DFT results

the gas-phase ion-pair formation e⁻ + HfCl3Br → HfCl3⁺ + Br⁻ + e⁻ | CCSD(T)//ωB97X-D3(BJ) (remark: not checked against measurements) | reaction threshold energy from thermochemistry at 0 K: 9.04 eV
corundum (aluminum(III) oxide), missing O atom adjacent to a Ge atom occupying an Al lattice site, charge +1, atom: O with 3 Al at 1.87 to 1.98 Å and 1 Ge at 1.91 Å, 1.9 Å from the defect | r2SCAN | net Bader charge on O in the ground state: -1.54 e | change in O Bader charge relative to the perfect crystal: 0.14 e
rock salt titanium(IV) carbide, N at an interstitial site, most stable configuration on the diffusion path | PBEsol (remark: a rival form or path lies close; not checked against measurements) | lowest principal value of the force dipole tensor (positive when it dilates the crystal): 4.1 eV | median of the three elastic dipole tensor eigenvalues (positive when the crystal tends to expand): 4.1 eV | largest principal value of the elastic dipole tensor (positive for lattice expansion): 23.9 eV
loss of one H atom from adsorbed CH3NHCH to the Ru(0001) surface, leaving CH3NHC* and H* | harmonic transition-state theory on rev-vdW-DF2 (remark: this method missed its lab check on barriers) | log₁₀ of the forward rate constant kf (s⁻¹) at 200 °C: 13.0 | log₁₀ of the forward rate constant kf (s⁻¹) at 300 °C: 13.1 | log₁₀ of the forward rate constant kf (s⁻¹) at 400 °C: 13.1 | common logarithm of the rate constant of the back reaction in s⁻¹ per site, at 300 °C and unit coverages: 6.4